[G0W0@r²SCAN] Y2CuMnO5 (Pmn21), start: r²SCAN: r2SCAN+G0W0 band gap = 1.95 eV, smallest same-spin direct gap from G0W0 on top of r²SCAN = 2.08 eV, energy separation between spin-up and spin-down conduction band edges from one-shot GW on r2SCAN = 0.00 eV, energy separation between the spin-up and spin-down valence band maxima in single-shot GW starting from r2SCAN = 0.00 eV